Pt2PdNiSi4 (Pm); DFT-PBEsol; N(E) within ~0.4 eV of EF 0.277 states/eV per atom; shear modulus (VRH average) 82.17 GPa; polycrystalline Young's modulus (Hill) 215.1 GPa; isotropic Poisson ratio (VRH) 0.309